First-principles data

PBEsol+D3(BJ) gives AgZn5 in Cmmm (remark: doubtful: it includes the strain energy of another functional's geometry) a ΔHf of 0.0 eV atom⁻¹.
DFT-LDA predicts that Ti3Co2Cu in P4/mmm (remark: doubtful: it includes the strain energy of another functional's geometry) has a ΔHf of -0.3 eV atom⁻¹.
DFT (r2SCAN) gives Ta4Si3P in R-3m a ΔHf of -0.2 eV atom⁻¹.
PBEsol+D3(BJ) gives Ga2AlN3 in C2221 (remark: doubtful: it includes the strain energy of another functional's geometry) a ΔHf of -0.9 eV atom⁻¹.
revTPSS gives PbAsSe in Pnna (remark: doubtful: it includes the strain energy of another functional's geometry) a ΔHf of 0.0 eV atom⁻¹.
PET-OMat-S (machine-learned potential) predicts that Ba2MnN3 in P-1 has a ΔHf of -0.8 eV atom⁻¹.
AM05 gives Ta2RuCo3Ni2 in Cmmm (remark: doubtful: it includes the strain energy of another functional's geometry) a ΔHf of -0.3 eV atom⁻¹.
AM05 gives Cu2YMnSe4 in I-42m (remark: doubtful: it includes the strain energy of another functional's geometry) a ΔHf of -0.6 eV atom⁻¹.
MACE-MPA-0 (machine-learned potential) gives Pt3In7 in Im-3m a ΔHf of -0.4 eV atom⁻¹.
MACE-MPA-0 (machine-learned potential) gives W4Ir3RhCo2 in C2 a ΔHf of -0.1 eV atom⁻¹.
hybrid DFT (HSE06) gives Mg2SnSe4 in Cmc21 a ΔHf of -0.9 eV atom⁻¹.
optB86b-vdW predicts that Mg2PdGaO6 in R3 (remark: doubtful: it includes the strain energy of another functional's geometry) has a ΔHf of -1.8 eV atom⁻¹.